DFT results

At the transition-state theory with Eckart tunneling on PBE0-D3(BJ)//ωB97X-D3(BJ) level, the gas-phase reaction Ru(cyclo[CHCHCHCHN])(EtCp) + Si(NH2)4 → Ru(EtCp)(NH2) + Si(NH2)3(cyclo[NCHCHCHCH]) (second reactant: a molecular model of an amino group; surface modeled: silicon nitride) (remark: not checked against measurements; in ωB97M-V at 300 °C it's limited by the products' separation, so only an upper bound) shows a log10 k at 100 °C (high-pressure limit, k in cm³ molecule⁻¹ s⁻¹) of -34.1, a log10 k at 200 °C (high-pressure limit, k in cm³ molecule⁻¹ s⁻¹) of -28.5, a log10 k at 300 °C (high-pressure limit, k in cm³ molecule⁻¹ s⁻¹) of -25.0 and a log10 k at 400 °C (high-pressure limit, k in cm³ molecule⁻¹ s⁻¹) of -23.2. According to transition-state theory with Eckart tunneling on r2SCAN-D4//ωB97X-D3(BJ), the gas-phase silylation TaBr5 + SiH4 → Ta(SiH3)Br4 + HBr (remark: not checked against measurements) has a log10 k at 100 °C (high-pressure limit, k in cm³ molecule⁻¹ s⁻¹) of -31.3, a log10 k at 200 °C (high-pressure limit, k in cm³ molecule⁻¹ s⁻¹) of -27.3, a log10 k at 300 °C (high-pressure limit, k in cm³ molecule⁻¹ s⁻¹) of -24.6 and a log10 k at 400 °C (high-pressure limit, k in cm³ molecule⁻¹ s⁻¹) of -22.7. According to transition-state theory with Eckart tunneling on PBE0-D3(BJ)//ωB97X-D3(BJ), the gas-phase ligand exchange Rh(acac)(cod) + BH3 → RhH(cod) + BH2OC(CH3)(CHC(CH3)(O)) (acac: acetylacetonate, cod: 1,5-cyclooctadiene) (remark: not checked against measurements; a lower saddle may exist; overstated, as the saddle lies below the reactants) has a log10 k at 100 °C (high-pressure limit, k in cm³ molecule⁻¹ s⁻¹) of -11.9, a log10 k at 200 °C (high-pressure limit, k in cm³ molecule⁻¹ s⁻¹) of -12.3, a log10 k at 300 °C (high-pressure limit, k in cm³ molecule⁻¹ s⁻¹) of -12.5 and a log10 k at 400 °C (high-pressure limit, k in cm³ molecule⁻¹ s⁻¹) of -12.6. At the transition-state theory with Eckart tunneling on PW6B95-D3(BJ)//ωB97X-D3(BJ) level, the gas-phase reaction MoOCl4 + Si(OH)2(OSiH3)2 → MoO(OSi(OH)(OSiH3)2)Cl3 + HCl (second reactant: a molecular model of a geminal silanol; surface modeled: silica) (remark: not checked against measurements) shows a log10 k at 100 °C (high-pressure limit, k in cm³ molecule⁻¹ s⁻¹) of -17.3, a log10 k at 200 °C (high-pressure limit, k in cm³ molecule⁻¹ s⁻¹) of -17.2, a log10 k at 300 °C (high-pressure limit, k in cm³ molecule⁻¹ s⁻¹) of -17.1 and a log10 k at 400 °C (high-pressure limit, k in cm³ molecule⁻¹ s⁻¹) of -17.0.